Simulation summary

## Sr2HfTiO6 (P4/mmm), at 20 GPa
PET-OMat-S (machine-learned potential) results
volume: 12.0 Å³/atom